Task: estimate the HSEsol result for the (11-20) ordered Ba0.75Ca0.25 surface (space group P-6m2) (8.4 Å thick) (remark: doubtful: a label or description may not fit the structure that was computed).
Answer: electronic DOS in a window of about ±0.2 eV centered on the Fermi energy 1.076 states/eV per atom

Q: What does rev-vdW-DF2 give for Sr2Cu (space group I4/mcm)?
A: The electronic DOS in a window of about ±0.2 eV centered on the Fermi energy is 0.848 states/eV per atom.

Task: estimate the DFT-PBEsol result for the (100) surface of YNi2B2C (yttrium nickel borocarbide) (space group I4/mmm) (5.3 Å thick).
Answer: electronic DOS in a window of about ±0.2 eV centered on the Fermi energy 0.507 states/eV per atom

Task: estimate the r2SCAN+rVV10 result for the (110) surface of CoPt2Ge4 (space group C2/m) (9.5 Å film).
Answer: electronic DOS in a window of about ±0.2 eV centered on the Fermi energy 0.378 states/eV per atom

Q: What does DFT (LDA) give for the (100) intermetallic LaAg2Sn2 surface (space group I4/mmm) (6.8 Å thick) (remark: doubtful)?
A: The electronic DOS in a window of about ±0.2 eV centered on the Fermi energy is 0.565 states/eV per atom.

Task: estimate the DFT-r2SCAN result for the (10-11) intermetallic Co4Pd surface (space group P-3m1) (8.8 Å thick).
Answer: electronic DOS in a window of about ±0.2 eV centered on the Fermi energy 0.764 states/eV per atom, DOS spin polarization near EF -65.02 % and highest spin moment of any atom 2.116 Bohr magnetons

Q: What does DFT-HSE06 give for ScRh4Ga3 (space group R-3m)?
A: The electronic DOS in a window of about ±0.2 eV centered on the Fermi energy is 0.203 states/eV per atom.

Q: What does DFT-r2SCAN give for the (010) intermetallic Ba4AuAg2 surface (space group C2/m) (12.0 Å thick)?
A: The electronic DOS in a window of about ±0.2 eV centered on the Fermi energy is 0.807 states/eV per atom.

Task: estimate the BEEF-vdW result for the (001) surface of tantalum silicide (TaSi) (space group P2_13) (5.0 Å thick).
Answer: electronic DOS in a window of about ±0.2 eV centered on the Fermi energy 0.658 states/eV per atom

Task: estimate the r2SCAN-L result for the (10-11) hexagonal Ti3Sn surface (6.9 Å thick).
Answer: electronic DOS in a window of about ±0.2 eV centered on the Fermi energy 1.451 states/eV per atom

Task: estimate the DFT-HSE06 result for a (11-20) slab of intermetallic LaAg2Zn (≈11-Å-thick layer with the outermost Ag substituted by Au, indices in the ordered crystal's lattice basis).
Answer: electronic DOS in a window of about ±0.2 eV centered on the Fermi energy 0.596 states/eV per atom

Q: What does optPBE-vdW give for the (0001) intermetallic Mn2Ga2Sn surface (space group P-3m1) (9.9 Å thick)?
A: The electronic DOS in a window of about ±0.2 eV centered on the Fermi energy is 0.859 states/eV per atom, the DOS spin polarization near EF is -46.81 % and the highest spin moment of any atom is 3.166 Bohr magnetons.

Task: estimate the DFT-HSE06 result for VW2GeSi5 (space group I4mm).
Answer: electronic DOS in a window of about ±0.2 eV centered on the Fermi energy 0.196 states/eV per atom

Q: What does DFT-r2SCAN give for Sc4Co2Au (space group R-3m)?
A: The electronic DOS in a window of about ±0.2 eV centered on the Fermi energy is 0.479 states/eV per atom.

Q: What does DFT-PBEsol give for the (101) intermetallic AgSn4 surface (space group P4/nbm) (8.8 Å thick) (remark: doubtful)?
A: The electronic DOS in a window of about ±0.2 eV centered on the Fermi energy is 0.379 states/eV per atom.

Task: estimate the DFT-PBEsol result for a (010) slab of intermetallic V2FePt3 (~11 Å slab cut parallel to {110} of the tetragonal parent structure, with Ni occupying the outermost Pt sites) (remark: doubtful).
Answer: electronic DOS in a window of about ±0.2 eV centered on the Fermi energy 1.112 states/eV per atom, DOS spin polarization near EF -25.31 % and highest spin moment of any atom 2.081 Bohr magnetons

Task: estimate the DFT-HSE06 result for the (100) surface of WCo2Ni (space group I4/mmm) (9.0 Å film).
Answer: electronic DOS in a window of about ±0.2 eV centered on the Fermi energy 0.703 states/eV per atom

Task: estimate the DFT-r2SCAN result for the (110) intermetallic V4Pt5Au surface (space group P4/mmm) (3.8 Å thick).
Answer: electronic DOS in a window of about ±0.2 eV centered on the Fermi energy 1.129 states/eV per atom

Task: estimate the DFT-HSE06 result for the (100) surface of ZrNb2N (space group P4/nmm) (8.2 Å film).
Answer: electronic DOS in a window of about ±0.2 eV centered on the Fermi energy 0.515 states/eV per atom

Task: estimate the DFT-PBEsol result for the (110) surface of V3Ru (space group Fm-3m) (10.4 Å film).
Answer: electronic DOS in a window of about ±0.2 eV centered on the Fermi energy 0.998 states/eV per atom

Q: What does DFT-HSE06 give for the (101) intermetallic Pt2Pd3Cu surface (space group P4/mmm) (10.7 Å thick)?
A: The electronic DOS in a window of about ±0.2 eV centered on the Fermi energy is 0.721 states/eV per atom.

Q: What does DFT-PBEsol give for the (110) surface of TaCoCuAl (space group P4mm) (6.0 Å film)?
A: The electronic DOS in a window of about ±0.2 eV centered on the Fermi energy is 0.729 states/eV per atom.

Task: estimate the mBEEF result for a (100) slab of intermetallic HfRhPtIn (thickness: approx. 8 Å).
Answer: electronic DOS in a window of about ±0.2 eV centered on the Fermi energy 0.604 states/eV per atom

Q: What does DFT-PBEsol give for the (100) surface of zirconium tantalum silicide (ZrTaSi) (space group P4/nmm) (3.8 Å thick)?
A: The electronic DOS in a window of about ±0.2 eV centered on the Fermi energy is 1.060 states/eV per atom.

Task: estimate the DFT-PBEsol result for a (100) slab of intermetallic BaPt2Zn4 (≈8-Å-thick layer with the outermost Zn substituted by Cd, indices in the ordered crystal's lattice basis).
Answer: electronic DOS in a window of about ±0.2 eV centered on the Fermi energy 0.355 states/eV per atom

Q: What does DFT-PBEsol give for the (001) surface of Ti3Ni (space group Cmcm) (4.1 Å film)?
A: The electronic DOS in a window of about ±0.2 eV centered on the Fermi energy is 1.520 states/eV per atom.

Task: estimate the DFT-HSE06 result for the (101) surface of Nb3B2 (space group P4/mbm) (5.8 Å film).
Answer: electronic DOS in a window of about ±0.2 eV centered on the Fermi energy 0.432 states/eV per atom

Task: estimate the DFT-PBEsol result for a (110) film of CaMgYZn (about 10 Å thick) (remark: doubtful).
Answer: electronic DOS in a window of about ±0.2 eV centered on the Fermi energy 0.828 states/eV per atom

Q: What does DFT-HSE06 give for the (110) intermetallic Mg2Zn3Ga4 surface (space group Fmmm) (8.8 Å thick) (remark: doubtful: the cells may differ in a second way, such as a distortion that only some of them made, so their differences needn't come from the stated change)?
A: The electronic DOS in a window of about ±0.2 eV centered on the Fermi energy is 0.266 states/eV per atom.

Q: What does HISS give for the (10-10) intermetallic Mg5Zn surface (space group R32) (9.2 Å thick)?
A: The electronic DOS in a window of about ±0.2 eV centered on the Fermi energy is 0.370 states/eV per atom.

Q: What does vdW-DF2 give for the (0001) surface of YZr3 (space group P63/mmc) (5.2 Å film)?
A: The electronic DOS in a window of about ±0.2 eV centered on the Fermi energy is 1.594 states/eV per atom.

Q: What does DFT-PBEsol give for the (010) intermetallic La5Ga2 surface (space group Ibam) (15.0 Å thick)?
A: The electronic DOS in a window of about ±0.2 eV centered on the Fermi energy is 1.341 states/eV per atom.